Simulation summary

Q: What does r2SCAN give for SrMo2O4(AsO4)2 (P21/c)?
A: The density is 4.33 g/cm³, the energy above competing phases is 23 meV/atom and the cohesive energy is 5.09 eV/atom.

Task: estimate the r2SCAN+D4 result for a (0001) slab of PtTe (R3̄m).
Answer: surface energy 0.3 J/m2

Q: What does r2SCAN give for Sc4As3S (R-3m)?
A: The bulk modulus is 93 GPa.

Task: estimate the r2SCAN result for a dilute Sr solute in alpha-Ta5Si3 (I4/mcm).
Answer: heat of solution of Sr 3.43 eV, heat of solution of Sr at saturation 4.01 eV and change of volume by one atom of Sr 12.7 Å³

Task: estimate the G0W0@r2SCAN (with r2SCAN's spin-orbit coupling added) result for Ga₂BaAs₂ (P2₁/c).
Answer: calculated least direct gap by G0W0 with spin-orbit coupling 1.97 eV and calculated excess of the least direct gap over the band gap by G0W0 with spin-orbit coupling 0.12 eV

Q: What does r2SCAN give for a (123) slab of AlCu₈Si₂ (Immm)?
A: The work function is 4.8 eV.

Task: estimate the r2SCAN result for a (211) slab of Mn₂Tl₂O₇ (Fd3̄m).
Answer: surface energy 1.3 J/m2

Task: estimate the r2SCAN result for CdSr₂O₃ (Immm).
Answer: bulk modulus 105 GPa